r2SCAN+rVV10 run on a free-standing (001) film of 6 cation layers cut from tetragonal (P42/nmc) ZrO2, indexed on a 3.6 × 3.6 × 5.2 Å cell, with 2 HCl taken up on each face per 26 Å² cell (remark: not checked against measurements) finished: ECN of cation layer 1 from each surface, averaged over the two sides = 6.2, ECN of cation layer 2 from each surface, averaged over the two sides = 6.7, ECN of cation layer 3 from each surface, averaged over the two sides = 6.7
r2SCAN+rVV10 run on freestanding (011)-oriented HfO2 thin film 4 cation layers thick, cut from the ferroelectric orthorhombic Pca2_1 phase, bulk P ∥ c, clean slab (remark: not checked against measurements; it may have no barrier to the lower form; only metastable) finished: effective coordination number CN_eff for cation plane 1, starting from the surface with positive polarization charge = 4.7, effective coordination number CN_eff for cation plane 2, starting from the surface with positive polarization charge = 6.2, effective coordination number CN_eff for cation plane 3, starting from the surface with positive polarization charge = 6.3, effective coordination number CN_eff for cation plane 4, starting from the surface with positive polarization charge = 5.2
r2SCAN+rVV10 run on a free-standing (001) film of 12 cation layers cut from polar orthorhombic (Pca21) Hf0.5Zr0.5O2, polar axis c, Hf and Zr in alternate planes, with 1 × (OH⁻ added on the positive face and H⁺ added on the negative face) per 26 Å² cell (remark: not checked against measurements) finished: effective coordination number CN_eff for cation plane 1, starting from the surface with positive polarization charge = 5.5, effective coordination number CN_eff for cation plane 2, starting from the surface with positive polarization charge = 6.8, effective coordination number CN_eff for cation plane 3, starting from the surface with positive polarization charge = 6.8, effective coordination number CN_eff for cation plane 4, starting from the surface with positive polarization charge = 6.8, effective coordination number CN_eff for cation plane 5, starting from the surface with positive polarization charge = 6.8, effective coordination number CN_eff for cation plane 6, starting from the surface with positive polarization charge = 6.8